Simulation summary

Cl$_2$ adsorbed on an amorphous Al$_2$O$_3$ surface carrying 7.2 F per nm², intact molecule, surface coverage 0.90 nm^-2 by RPBE-D3//r²SCAN+rVV10 (remark: not checked against measurements; one small patch, and a learned potential made the glass; the surface is metastable, as it has a lower form) -> adsorption energy E$_{ads}$ (negative = exothermic) -0.36 eV